Q: What does r²SCAN+SOC give for Sr3Au4Al2 (C2/m)?
A: The density of states within about 0.4 eV of the Fermi level is 0.500 states/eV per atom.

Q: What does BEEF-vdW give for a (100)-oriented surface of ReGa3 (P4_2/mnm) (9.7 Å thick)?
A: The work function is 4.49 eV.